According to r²SCAN+rVV10 with HSE06 band edges, I4/mcm Fe2B(001) on F-43m BeSe(100) (remark: this method failed a lab check: a barrier's change between two metals on one substrate) has a φBn of 2.05 eV and a φBp of 1.29 eV.